MnFe2Ni(11-20) surface in R-3m, #166, slab thickness = 6.1 Å by HISS (remark: doubtful: it includes the strain energy of another functional's geometry) -> E_surf 1.23 J/m^2
Ta5Cu(110) surface in C2/m, #12, slab thickness = 6.4 Å by HSE06 (remark: doubtful: it includes the strain energy of another functional's geometry) -> E_surf 2.81 J/m^2
Cu2GeS3 (copper germanium sulphide) in Cmc21, #36, (100) surface plane, slab thickness = 11.0 Å by SevenNet-0 (machine-learned potential) -> E_surf 0.23 J/m^2
RuGa2(001) surface in Fddd, #70, slab thickness = 10.8 Å by r2SCAN -> E_surf 1.81 J/m^2